Formula & Space group & System & Method & ∫(ρ↑ − ρ↓) dV over the atom's Voronoi cell [electrons] \\
\hline
HfZrO4 & Pc & vacancy of O next to interstitial H, polar orthorhombic phase, Hf and Zr in alternate (001) planes, charge -2, spin 1/2, on the O site with 1 Hf and 2 Zr at a mean 2.11 Å, about C1 symmetry, nucleus: Hf with 7 O at 2.05 to 2.24 Å, 3.55 Å from the atom with the most spin & PBEsol on HSE06 geometries & 0.003 \\